{"compound": "AgCu2Al2", "space_group": "Cm", "method": "PBEsol", "mean density of states in a window of roughly ±0.2 eV centred on EF [states/eV per atom]": 0.188, "free-carrier plasma energy averaged over all directions [eV]": 6.359, "ρ0λ averaged over transport directions [10⁻¹⁶ Ω m²]": 13.71}
{"compound": "rhombohedral Ga2SnPbSe2", "space_group": "R3m", "method": "SCAN+rVV10", "mean density of states in a window of roughly ±0.2 eV centred on EF [states/eV per atom]": 0.240}
{"compound": "tetragonal TiGe2 (titanium digermanide)", "space_group": "I4/mmm", "system": "fixed MoGe2 cell", "method": "HSEsol", "mean density of states in a window of roughly ±0.2 eV centred on EF [states/eV per atom]": 0.645, "average Fermi velocity [10⁵ m/s]": 5.825}
{"compound": "rhombohedral CdSnAsSb", "space_group": "R3m", "system": "uniaxial [0001] strain of +3%", "method": "PBEsol", "mean density of states in a window of roughly ±0.2 eV centred on EF [states/eV per atom]": 0.099, "E_strain [meV per atom]": 5.416, "σ_uniaxial (tensile > 0) [GPa]": 1.843}